Hf (space group P63/mmc), interstitial Ru atom by RPBE on r2SCAN geometries (remark: not checked against measurements) => solution energy of Ru relative to bulk Ru 1.51 eV
single Ge atom inserted into an amorphous SiCN:H network with 39 at.% H, q = +2, midgap Fermi level, mean over the most stable site in each supercell by HSE06 on r2SCAN geometries (remark: not checked against measurements; the glass is a bond-switching model) => insertion energy relative to an isolated Ge atom -0.16 eV
TaN (space group P-6m2), one C atom captured by the N monovacancy, C–Ta coordination number 6, E_f(V_N) included, reference states: diamond and elemental N by DFT (r2SCAN) (remark: not checked against measurements) => dissolution energy neglecting zero-point vibrations 1.49 eV
amorphous Cu50Ta50 with one added Na atom, largest interstitial voids as initial sites, relaxed, arithmetic mean over sites by RPBE on r2SCAN geometries (remark: not checked against measurements; a learned potential made the glass) => solution energy relative to bulk Na 2.40 eV
methylated silica glass (SiCOH) with equal numbers of methyl groups and Si atoms (simulation cell Si22C22O33H66), one CO2 molecule, at the minimum-energy site of one simulation cell, centre 2.13 Å from the closest atom of the guest-free glass, closest contact C···H = 2.56 Å by rev-vdW-DF2 on r2SCAN+rVV10 geometries (remark: not checked against measurements; the glass is a bond-switching model) => dissolution energy (referenced to the free gas, negative if favorable) -0.30 eV
an extra Ru atom in amorphous SiBCN with 8% H, charge 0, mean over cells' lowest sites by DD-PBE0 on r2SCAN geometries (remark: not checked against measurements; the glass is a bond-switching model; the guest binds to a flaw of the glass in some cells; the glass settled further in some cells) => insertion energy relative to an isolated Ru atom -4.79 eV
Ti (space group P63/mmc), interstitial H atom, most stable position, H coordination: 6 Ti, H source: H2(g) by DFT (r2SCAN) => dissolution energy neglecting zero-point vibrations -0.53 eV, solution energy E_sol including zero-point energy -0.48 eV
Ti5Si3 (space group P63/mcm), Ta substituting for Ti, most favorable crystallographically distinct site, rich conditions limited only by the pure elements or spontaneous vacancies, no other intermetallics or compounds included by optB86b-vdW on r2SCAN geometries (remark: not checked against measurements) => solution energy of Ta under Ti-rich conditions, relative to bulk Ta 0.33 eV, solution energy of Ta under Si-rich conditions, relative to bulk Ta -0.91 eV
single Cu impurity atom in glassy SiO2 with 1 OH group to 6 Si, q = +2, midgap Fermi level, mean over the most stable site in each supercell by HSE06 on r2SCAN geometries (remark: not checked against measurements; the glass is a bond-switching model) => insertion energy relative to an isolated Cu atom 0.23 eV
WSi2 (space group I4/mmm), Ru substituting for Si, rich limits from the elemental reference phases or the onset of spontaneous vacancy formation, neglecting secondary compound phases by DFT (r2SCAN) (remark: not checked against measurements; may not be converged with the cell's size) => solution energy of Ru under W-rich conditions, relative to bulk Ru 2.74 eV, solution energy of Ru under Si-rich conditions, relative to bulk Ru 3.20 eV
amorphous Si3N4 with one added Y atom, q = +2, midgap Fermi level, mean over the most stable site in each supercell by DFT (r2SCAN) (remark: not checked against measurements; a learned potential made the glass; the guest binds to a flaw of the glass in some cells; charge or spin leaves the guest in some cells; an electronic state is unsure; the glass settled further in some cells) => solution energy relative to bulk Y -0.63 eV, insertion energy relative to an isolated Y atom -4.74 eV
an extra Al atom in amorphous SiOCN with 11% H, charge +2, Fermi level at mid-gap, mean over cells' lowest sites by PBEsol on r2SCAN geometries (remark: not checked against measurements; the glass is a bond-switching model; charge or spin leaves the guest in some cells) => solution energy relative to bulk Al 2.85 eV, insertion energy relative to an isolated Al atom -0.96 eV